First-principles data

DFT-PBE run on Rh2CdGe3 (rhodium cadmium germanide) (space group Fmm2, #42) finished: enthalpy of formation = -0.23 eV atom⁻¹
DFT (LDA) run on In5N2P2As (space group I-4m2) (remark: doubtful: it includes the strain energy of another functional's geometry) finished: enthalpy of formation = -0.05 eV atom⁻¹
DFT (LDA) run on intermetallic Fe3Co4PtNi4 (space group Pmm2, #25) finished: enthalpy of formation = -0.04 eV atom⁻¹
PET-MAD-S 1.6 (machine-learned potential) run on Hf3SiSe8 (space group C2/m) finished: enthalpy of formation = -1.06 eV atom⁻¹
DFT-PBE run on corundum-type Ga2O3 finished: enthalpy of formation = -1.81 eV atom⁻¹; vs expt.: Ga2O3 (C2/m): formation enthalpy -1089 kJ/mol (298.15 K)
SevenNet-l3i5 (machine-learned potential) run on SiZrO4 (space group Cmmm, #65) finished: enthalpy of formation = -2.78 eV atom⁻¹; vs expt.: SiZrO4 (zircon, I41/amd): formation enthalpy -2033.4 kJ/mol (298 K)
PW91 run on W3S5Se, nanosheet (remark: doubtful: it includes the strain energy of another functional's geometry) finished: enthalpy of formation = -0.78 eV atom⁻¹
DFT-PBEsol run on ordered Ga2.5Al0.5N2As (space group P3m1, #156) finished: enthalpy of formation = -0.26 eV atom⁻¹
DFT (LDA) run on HfZr2MoN4 (hafnium zirconium molybdenum nitride) (space group C2/m, #12) (remark: doubtful: it includes the strain energy of another functional's geometry) finished: enthalpy of formation = -1.79 eV atom⁻¹
PBE+U run on BaV3O7 (space group Pmmn) finished: enthalpy of formation = -2.71 eV atom⁻¹
DFT-PBEsol run on KNa2PS4 (space group I-42m, #121) finished: enthalpy of formation = -0.94 eV atom⁻¹
PET-MAD-S 1.6 (machine-learned potential) run on Sr2ZrCAs4 (space group C2/m, #12) finished: enthalpy of formation = -0.20 eV atom⁻¹
DFT-r2SCAN run on ordered PbHf0.5Ti0.5O3 (space group P4/mmm, #123) (remark: doubtful: it includes the strain energy of another functional's geometry) finished: enthalpy of formation = -2.68 eV atom⁻¹
SevenNet-l3i5 (machine-learned potential) run on Ca2AlBiO6 (calcium aluminum bismuth oxide) (space group Fm-3m, #225) finished: enthalpy of formation = -2.14 eV atom⁻¹
DFT-PBEsol run on CaF2 (calcium fluoride) (space group Pmc2_1, #26) finished: enthalpy of formation = -3.77 eV atom⁻¹; vs expt.: CaF2 (fluorite, Fm-3m): formation enthalpy -4.2425 eV/atom (298.15 K)
DFT-PBEsol run on BaNiO3-type BaZrSe3 finished: enthalpy of formation = -1.62 eV atom⁻¹
PET-OMAD-S (machine-learned potential) run on intermetallic YVAl6 (space group Cmcm, #63), Amm2 order with 100% unlike pairs finished: enthalpy of formation = -0.20 eV atom⁻¹
DFT-PBE run on Ta3Co5B2 (tantalum cobalt boride) (space group P4/mbm, #127) finished: enthalpy of formation = -0.39 eV atom⁻¹
DFT (LDA) run on TiSe (titanium selenide) (space group P6_3/mmc, #194) finished: enthalpy of formation = -1.26 eV atom⁻¹; vs expt.: TiSe (phase not stated): formation enthalpy -222 kJ/mol (298.15 K, provisional value, uncertainty 42 kJ/mol, phase homogeneity range uncertain, calorimetry)
DFT-PBEsol run on HfZrVN3 (hafnium zirconium vanadium nitride) (space group P-3m1, #164), P-3m1 order with 0% unlike pairs (remark: doubtful: it includes the strain energy of another functional's geometry) finished: enthalpy of formation = -1.68 eV atom⁻¹
DFT-PBE run on InScGaAlSe6 (space group R3, #146) finished: enthalpy of formation = -0.83 eV atom⁻¹
PBE+D3(BJ) run on BiAlS3 (bismuth aluminum sulfide) (space group R3c, #161) finished: enthalpy of formation = -0.79 eV atom⁻¹
DFT-PBE run on La2NiInSb4 (space group P-4m2) finished: enthalpy of formation = -0.64 eV atom⁻¹
WC run on ordered HfNiGe0.5Si1.5 (space group Pm, #6) (remark: doubtful: it includes the strain energy of another functional's geometry) finished: enthalpy of formation = -0.42 eV atom⁻¹
DFT-r2SCAN run on intermetallic Ni2MgSn (space group Fm-3m, #225) (remark: doubtful: it includes the strain energy of another functional's geometry) finished: enthalpy of formation = -0.25 eV atom⁻¹
MS2 run on MgY2Te4 (magnesium yttrium telluride) (space group P-6m2, #187) (remark: doubtful: it includes the strain energy of another functional's geometry) finished: enthalpy of formation = -1.06 eV atom⁻¹
DFT-PBE run on HfZrS2Se2 (space group P3m1) (remark: doubtful: it includes the strain energy of another functional's geometry) finished: enthalpy of formation = -1.50 eV atom⁻¹
SevenNet-0 (machine-learned potential) run on ordered GeSe0.75Te0.25 (space group P4mm, #99) (remark: doubtful: it includes the strain energy of another functional's geometry) finished: enthalpy of formation = -0.18 eV atom⁻¹
DFT-PBE run on TaMo3C4 (tantalum molybdenum carbide) (space group Pm-3m, #221) finished: enthalpy of formation = -0.08 eV atom⁻¹
DFT-PBEsol run on PbSi2N4 (space group Cc, #9) (remark: doubtful) finished: enthalpy of formation = -0.23 eV atom⁻¹
DFT-PBEsol run on SnGeC3 (space group R3m, #160) finished: enthalpy of formation = 0.99 eV atom⁻¹
DFT (LDA) run on KMnP2S7 (space group C2, #5) (remark: doubtful: it includes the strain energy of another functional's geometry) finished: enthalpy of formation = -0.60 eV atom⁻¹